Simulation summary

(101)-oriented Br2 Cl4 K2 Ru1 surface (I4/mmm), t_film = 11.4 Å by r²SCAN → avg. NN distance r$_{NN}$ 2.582 Å, z$_{max}$ − z$_{min}$ of the slab's atomic positions 9.131 Å, shortest interatomic distance 2.329 Å
W$_2$Ga$_2$Al$_7$, slab cut parallel to the (010) plane, about 12 Å thick (on the ordered crystal's own axes), with Cd for the outermost Ga by GGA-PBEsol → avg. NN distance r$_{NN}$ 2.614 Å, thickness t measured between outermost atomic centres 12.20 Å, distance from a substituent to the closest unsubstituted atom of the slab 2.822 Å
Ir$_3$Si, slab cut parallel to the (101) plane, about 11 Å thick, with Ru for the outermost Ir by GGA-PBEsol → avg. NN distance r$_{NN}$ 2.438 Å, thickness t measured between outermost atomic centres 9.011 Å, distance from a substituent to the closest unsubstituted atom of the slab 2.409 Å
Zr$_5$Fe$_4$Co (1 0 1) (#123), 9.2 Å film by GGA-PBEsol → avg. NN distance r$_{NN}$ 2.595 Å, z$_{max}$ − z$_{min}$ of the slab's atomic positions 8.411 Å, shortest interatomic distance 2.445 Å
LaNi$_2$Al$_5$ (0 1 0) (#71), 14.0 Å film by r²SCAN → avg. NN distance r$_{NN}$ 2.467 Å, z$_{max}$ − z$_{min}$ of the slab's atomic positions 12.99 Å, shortest interatomic distance 2.265 Å
barium hexafluorotitanate (BaTiF$_6$) (#166), (11-20) facet, 11.1 Å film by HSE → avg. NN distance r$_{NN}$ 1.975 Å, z$_{max}$ − z$_{min}$ of the slab's atomic positions 10.04 Å, shortest interatomic distance 1.829 Å
Sc3Pt2Al (Immm), (100) surface, 7.1 Å film by r²SCAN → avg. NN distance r$_{NN}$ 2.668 Å, z$_{max}$ − z$_{min}$ of the slab's atomic positions 5.941 Å, shortest interatomic distance 2.533 Å
CdZn4Se4Te (R3m), (11-20) surface, 4.1 Å film by HSE → avg. NN distance r$_{NN}$ 2.429 Å, z$_{max}$ − z$_{min}$ of the slab's atomic positions 3.207 Å, shortest interatomic distance 2.380 Å
Hg2Zn3Te5 (Cm), (010) surface, 8.8 Å film by HSE → avg. NN distance r$_{NN}$ 2.650 Å, z$_{max}$ − z$_{min}$ of the slab's atomic positions 7.375 Å, shortest interatomic distance 2.602 Å
indium bismuthide (InBi) (#59), (0 1 0) facet, 8.5 Å film by GGA-PBEsol → avg. NN distance r$_{NN}$ 3.114 Å, z$_{max}$ − z$_{min}$ of the slab's atomic positions 5.907 Å, shortest interatomic distance 3.110 Å
HfIrSn, slab cut parallel to the (110) plane, about 9 Å thick, with Ru for the outermost Ir by GGA-PBEsol → avg. NN distance r$_{NN}$ 2.634 Å, thickness t measured between outermost atomic centres 6.709 Å, distance from a substituent to the closest unsubstituted atom of the slab 2.586 Å
RhCo$_3$ (3 1 1) (#221), 4.3 Å film by GGA-PBEsol → avg. NN distance r$_{NN}$ 2.358 Å, z$_{max}$ − z$_{min}$ of the slab's atomic positions 3.132 Å, shortest interatomic distance 2.320 Å
FeCo7 (P-6m2), (11-20) surface, 6.1 Å film by r²SCAN → avg. NN distance r$_{NN}$ 2.375 Å, z$_{max}$ − z$_{min}$ of the slab's atomic positions 5.260 Å, shortest interatomic distance 2.349 Å
GaAl$_2$PSb$_2$ (1 0 0) (#44), 8.4 Å film by HSE → avg. NN distance r$_{NN}$ 2.450 Å, z$_{max}$ − z$_{min}$ of the slab's atomic positions 7.012 Å, shortest interatomic distance 2.317 Å
Cs$_2$CaCdI$_6$ (10-10) (#164), 21.4 Å film by HSE → avg. NN distance r$_{NN}$ 3.236 Å, z$_{max}$ − z$_{min}$ of the slab's atomic positions 19.56 Å, shortest interatomic distance 2.953 Å
InAlTe3 (Cc), (010) surface, 6.4 Å film by HSE → avg. NN distance r$_{NN}$ 2.591 Å, z$_{max}$ − z$_{min}$ of the slab's atomic positions 4.756 Å, shortest interatomic distance 2.521 Å
Sc$_3$Zn$_4$Al$_2$ (0 0 1) (#12), 21.8 Å film by r²SCAN → avg. NN distance r$_{NN}$ 2.629 Å, z$_{max}$ − z$_{min}$ of the slab's atomic positions 19.83 Å, shortest interatomic distance 2.494 Å
Ag5Al, (11-20) film, about 9 Å thick ({110} on the underlying cubic axes), with Au for the outermost Ag by GGA-PBEsol → avg. NN distance r$_{NN}$ 2.709 Å, thickness t measured between outermost atomic centres 7.321 Å
ZrNi$_4$P$_2$ (0 0 1) (#136), 5.3 Å film by r²SCAN → avg. NN distance r$_{NN}$ 2.272 Å, z$_{max}$ − z$_{min}$ of the slab's atomic positions 3.715 Å, shortest interatomic distance 2.189 Å
Ca$_3$Cu$_4$Si$_2$ (0 1 0) (#12), 8.0 Å film by r²SCAN → avg. NN distance r$_{NN}$ 2.509 Å, z$_{max}$ − z$_{min}$ of the slab's atomic positions 6.364 Å, shortest interatomic distance 2.263 Å
BiPS (P1) by HSE06+D3 → avg. NN distance r$_{NN}$ 2.290 Å
ilmenite-type zinc metastannate (10-11), 8.7 Å film by HSE → avg. NN distance r$_{NN}$ 1.977 Å, z$_{max}$ − z$_{min}$ of the slab's atomic positions 8.627 Å, shortest interatomic distance 1.893 Å
palladium monotelluride (PdTe) (#160), (11-20) facet, 5.5 Å film by r²SCAN → avg. NN distance r$_{NN}$ 2.683 Å, z$_{max}$ − z$_{min}$ of the slab's atomic positions 3.889 Å, shortest interatomic distance 2.679 Å
UBN (1 0 0) (#63), 5.3 Å film by r²SCAN → avg. NN distance r$_{NN}$ 1.758 Å, z$_{max}$ − z$_{min}$ of the slab's atomic positions 3.462 Å, shortest interatomic distance 1.504 Å
MgIn6Sn2 (P-3m1), (11-20) surface, 5.2 Å film by GGA-PBEsol → avg. NN distance r$_{NN}$ 3.188 Å, z$_{max}$ − z$_{min}$ of the slab's atomic positions 3.222 Å, shortest interatomic distance 3.157 Å
LaRhAl$_2$ (1 1 0) (#63), 11.8 Å film by r²SCAN → avg. NN distance r$_{NN}$ 2.588 Å, z$_{max}$ − z$_{min}$ of the slab's atomic positions 10.22 Å, shortest interatomic distance 2.497 Å
BaRhPtIn2 (P4/nmm), (100) surface, 7.0 Å film by r²SCAN → avg. NN distance r$_{NN}$ 2.768 Å, z$_{max}$ − z$_{min}$ of the slab's atomic positions 4.984 Å, shortest interatomic distance 2.557 Å
BaNiCu$_2$ (11-20) (#160), 6.3 Å film by r²SCAN → avg. NN distance r$_{NN}$ 2.483 Å, z$_{max}$ − z$_{min}$ of the slab's atomic positions 5.072 Å, shortest interatomic distance 2.334 Å
ScZrTaO$_6$ (1 0 0) (#102), 4.8 Å film by HSE → avg. NN distance r$_{NN}$ 1.909 Å, z$_{max}$ − z$_{min}$ of the slab's atomic positions 4.405 Å, shortest interatomic distance 1.845 Å
WMoS$_4$ (#35), ultrathin sheet, 4 layers by r2SCAN+D3(BJ) → avg. NN distance r$_{NN}$ 2.400 Å, thickness t measured between outermost atomic centres 21.96 Å, average spacing between neighboring layers 6.281 Å
SiN2 (Pa-3), (001) surface, 11.1 Å film by HSE → avg. NN distance r$_{NN}$ 1.588 Å, z$_{max}$ − z$_{min}$ of the slab's atomic positions 9.714 Å, shortest interatomic distance 1.448 Å
In$_2$Sn$_7$ (10-10) (#162), 4.9 Å film by GGA-PBEsol → avg. NN distance r$_{NN}$ 3.116 Å, z$_{max}$ − z$_{min}$ of the slab's atomic positions 3.191 Å, shortest interatomic distance 3.005 Å